Computed values

When a (100)-oriented surface of AuCoGe2 (Pmn21) (t_film = 5.5 Å) is calculated with DFT-PBE, the mean nearest-neighbour (NN) spacing is 2.383 Å, the film thickness t from the outermost nuclear positions is 4.163 Å and the minimum nearest-neighbour distance is 2.320 Å.
We ran DFT-PBE on an Al substitutional on Ge (Al_Ge) in GeSiW (I4mm) (substituted fraction x = 1/9) and found that its DOS within ~0.4 eV of E_F is 0.220 states/eV per atom.
As measured, LiNbO3 (R3c) has an electron affinity of 1.5 eV. When the (11-20) surface of ferroelectric LiNbO3 (R3c) (7.8 Å film) is calculated with DFT-PBE, the conduction band minimum below the vacuum level is 4.1 eV.
We ran DFT-r2SCAN on a (100)-oriented surface of AsGa5NP3 (Imm2) (t_film = 7.5 Å) and found that its conduction band minimum below the vacuum level is 4.4 eV.